{"compound": "RuSi", "space_group": "Pm-3m", "system": "Nb diffusion via vacancies, occupying the Ru lattice site, associated with a missing Ru atom", "method": "r2SCAN", "niobium Bader net charge in the minimum-energy state [e]": 0.70, "magnetic moment of Nb in the lowest-energy state [μ_B]": 0, "relaxation volume Ω_rel of the lowest-energy state [Å^3]": 0.1, "shortest Nb-Si distance in the lowest-energy state [Å]": 2.55, "shortest Nb-Ru distance in the lowest-energy state [Å]": 2.96}